Simulation summary

Within HSE06 on r²SCAN geometries, an H atom (neighbours In at 1.87 Å (which has 4 O), In at 2.02 Å (6 O), In at 2.16 Å (5 O); nearest O at 2.28 and 2.29 Å) at interstitial H (charge -1; as H on metal; nearest metals In at 1.9 Å, In at 2.0 Å, In at 2.2 Å, In at 3.2 Å and Zn at 3.3 Å) in amorphous In-Zn oxide (In:Zn = 5:1) (remark: such values missed their lab check, which had only other elements; a learned potential made the glass; usually not the lowest form at this charge) is found to have a ²H quadrupole coupling constant C_Q of 0.048 MHz and a ηQ of 0.75.
Within scalar-relativistic r²SCAN, a neutral La atom interacting with a neutral Tl atom in vacuum (lowest electronic state found, spin-unrestricted) (remark: spin-contaminated, so the true ground state's may differ) is found to have a net unpaired electron count at an internuclear distance of 1 Å of 0.00.
CCC adspecies on the Si termination of CoSi2(111) was studied in rev-vdW-DF2 (remark: the surface itself rearranges), where its shortest C–Si bond length between adsorbate and surface equals 1.88 Å, its shortest C–Co bond length between adsorbate and surface equals 1.96 Å and its longest carbon-carbon bond length in the adsorbate equals 1.50 Å.
the gas-phase dissociative electron attachment e⁻ + SiCl3(OPh) → SiCl3 + OPh⁻ was studied in PBE0-D3(BJ)//ωB97X-D3(BJ) (remark: not checked against measurements), where its thermochemical threshold Eth(0 K) equals 1.79 eV.
Within optB88-vdW//r²SCAN+rVV10, the reaction O-H* + MoO2Cl2 → O-MoO2Cl* + HCl at a full inhibitor layer of iodoethane (bound by EtI + H* → C2H5* + HI; 4.5 per nm²) on amorphous Al2O3 with 7.2 OH/nm² (1.11 nm² cell) (remark: not checked against measurements; one patch of a glass that a learned potential made; the slab has a lower form) is found to have an adsorbed-product state energy with respect to the isolated reactants of -0.58 eV.
Within r²SCAN ΔSCF on r²SCAN+rVV10 geometries, a Cl atom (in Cl3H3HfO4Ta; bonded to Hf; accepting an H bond from O; one of 3 alike) of the adsorbed product of the step Ta-O-H* + HfCl4 → Ta-O-HfCl3* + HCl (earlier: TaCl5 binds at O-H and loses Cl as HCl, then H2O replaces the grafted group's Cl with OH, releasing HCl (four times)) on α-cristobalite SiO2(101) slab with single (Q3) silanols at a coverage of 4.9 nm⁻² (coverage 0.61 per nm²) (remark: not checked against measurements; the product may have lower forms) is found to have a Cl 2p3/2 XPS chemical shift referenced to the Cl atom bonded to Hf in the free HfCl4 molecule of -1.66 eV, a Cl 2p3/2 initial-state shift vs. Hf-bound Cl in HfCl4(g) of -0.87 eV and a final-state effect on the Cl 2p3/2 core-electron binding energy shift from Cl bonded to Hf in gaseous HfCl4 of -0.79 eV.
the reaction SiCl3CH3* → SiCl2CH3* + Cl* on Si-terminated ZrSi2(021) (axes c < a < b) was studied in RPBE//rev-vdW-DF2 (remark: not checked against measurements), where its ΔE_rxn (species adsorbed separately) equals -0.94 eV.
Within r2SCAN meta-GGA, an O vacancy near the interface of amorphous ZrO2 on amorphous Al2O3 (0.1 Å into the amorphous Al2O3 from interface 1, total charge 0, reaction: the O vacancy + H2 → 2 H on its cations) (remark: one path at one site in one model; the start was held apart, and is no minimum; the H2 is bound to the site; a doubtful saddle; no saddle lies above both ends; only H's modes are counted; not checked against measurements) is found to have a ΔZPE of the forward barrier for H of 0.000 eV, a ZPE(TS) − ZPE(initial state), D isotope of 0.000 eV, a zero-point contribution to the barrier of the back reaction with hydrogen of 0.068 eV, a ΔZPE of the reverse barrier with deuterium of 0.048 eV, a ΔZPE of reaction for H of -0.068 eV and a reaction-energy shift from zero-point motion for ²H of -0.048 eV.
the reaction Ir(MeCp)(cod)* → Ir(cyclo[C(CH2)CHCHCHCH])(cod)* + H* on Ir(111) precovered with 0.6 (MeCp) per nm² (1.61 nm² cell, cod: 1,5-cyclooctadiene) was studied in optB88-vdW//rev-vdW-DF2 (remark: the same calculation in rev-vdW-DF2 missed its lab check on clean surfaces' barriers; any barrier to entering the layer is left out), where its apparent activation barrier, referenced to the gas-phase reactant equals -0.45 eV.
the gas-phase dissociative ionization e⁻ + Ru(allyl)Br(CO) → Ru(allyl)Br⁺ + CO + 2 e⁻ was studied in r²SCAN-D4//ωB97X-D3(BJ) (remark: not checked against measurements; a ground state's spin is unsure), where its thermochemical threshold Eth(0 K) equals 10.06 eV.
An O atom (bonded to 1 Ga at 1.80 Å, 1 Zn at 1.95 Å and 1 In at 2.14 Å; 3.0 Å from the defect's centre; 1.7 Å into the amorphous In3GaZn2O8 from the interface) at an O vacancy with added F (charge +1; 0.6 Å into the amorphous In3GaZn2O8 from the interface) in a stack of HfO2 on In3GaZn2O8 (both amorphous) was studied in r²SCAN ΔSCF on HSE06 geometries (remark: atoms' shifts narrowly missed their lab check; one small model of the interface; includes a wider rearrangement of the stack), where its O 1s core-electron binding energy shift (ΔCEBE), zeroed at the interior average of the amorphous In3GaZn2O8 film without the defect equals 0.33 eV.
the reaction CH2CHCH2O* + O* → CH2CHCHO* + OH* on the Ru(0001) surface was studied in optB88-vdW//rev-vdW-DF2 (remark: not checked against measurements), where its ΔE_rxn (species adsorbed separately) equals 0.35 eV.